bare amorphous HfO2, reaction [C6H5N]H* + HfCl4 → [C6H5N]HfCl3* + HCl at a full inhibitor layer of aniline (bound by aniline → C6H6N* + H*; 1.7 per nm²), less one molecule per cell,, 1.19 nm² cell
functional: HSE06-D3(BJ)//r²SCAN+rVV10
remark: not checked against measurements; one patch of a glass that a learned potential made; the reference layer relaxed to a lower form
ΔE, separated reactants → separated products: -1.48 eV

clean TiN (100) facet, inhibitor layer of phenol (bound by phenol → C6H5O* + ½ H2), 0.6 molecules per nm² in a 1.78 nm² surface cell
functional: r²SCAN+rVV10
remark: its electronic state is in doubt
electron work function: 3.08 eV